First-principles data

When monoclinic lithium magnesium niobium oxide LiMgNb₃O₉ in Cc is calculated with DFT-r2SCAN, the formation energy is -2.87 eV/atom.
We ran DFT-PBEsol on orthorhombic lithium magnesium chloride Li₂MgCl₄ in Cmc2₁ and found that its formation energy is -1.85 eV/atom.
When cubic Rb₂SBr₆ in Fm3̄m is calculated with r2SCAN+rVV10, the formation energy is -0.94 eV/atom.
When hexagonal Ni-Au-Sn compound NiAuSn₂ in P6₃/mmc (no spin) is calculated with DFT-r2SCAN, the formation energy is -0.17 eV/atom.
We ran r2SCAN+rVV10 on orthorhombic thallium molybdenum oxide Tl₂Mo₂O₇ in Cmce and found that its formation energy is -1.83 eV/atom.
When hexagonal lithium scandium silver boride Li₂ScAgB₄ in P6̄m2 is calculated with r2SCAN+rVV10, the formation energy is -0.41 eV/atom.
When LiNiN in Pmc21 is calculated with DFT-r2SCAN, the formation energy is -0.11 eV/atom.
We ran r2SCAN+U on triclinic sodium tungsten oxide Na₄WO₅ in P1̄ and found that its formation energy is -2.16 eV/atom.